Simulation summary

BCaIr [Cmce] | r²SCAN | electronic density of states at the Fermi level N(EF): 0.29 per eV per atom
Na4Mn3TaS8 [R-3m] | r²SCAN | electronic density of states at the Fermi level N(EF): 0.33 per eV per atom